We ran DFT (r2SCAN) on Ag3Bi3ZrS8 in R-3m and found that its electron DOS mass m_de is 0.78 m0, its electron effective density of states (Nc) at 300 K is 1.7e+19 cm⁻³, its energy offset of the second conduction band from the first is 0.15 eV, its effective mass of holes is 0.28 m0, its effective hole mass for density of states calculations is 0.79 m0 and its effective density of states at the valence band edge at 300 K is 1.8e+19 cm⁻³.
When Ra₃CaPb₂O₆ in P3̄m1 is calculated with DFT (r2SCAN), the electron DOS mass m_de is 1.0 m0, the electron effective density of states (Nc) at 300 K is 2.5e+19 cm⁻³, the energy offset of the second conduction band from the first is 1.74 eV, the effective mass of holes is 2.5 m0, the effective hole mass for density of states calculations is 3.9 m0 and the effective density of states at the valence band edge at 300 K is 1.9e+20 cm⁻³.
We ran r2SCAN+rVV10 on C11H11BrN2O2 in P21 and found that its electron DOS mass m_de is 7.6 m0, its electron effective density of states (Nc) at 300 K is 5.3e+20 cm⁻³, its energy offset of the second conduction band from the first is 0.00 eV, its effective mass of holes is 2.8 m0, its effective hole mass for density of states calculations is 3.5 m0 and its effective density of states at the valence band edge at 300 K is 1.6e+20 cm⁻³.
We ran DFT (r2SCAN) on CuCrHfS₄ in P2 and found that its electron DOS mass m_de is 1.2 m0, its electron effective density of states (Nc) at 300 K is 3.4e+19 cm⁻³, its CB1–CB2 separation within the CBM spin channel is 0.02 eV, its effective mass of holes is 1.2 m0, its effective hole mass for density of states calculations is 2.1 m0 and its effective density of states at the valence band edge at 300 K is 7.5e+19 cm⁻³.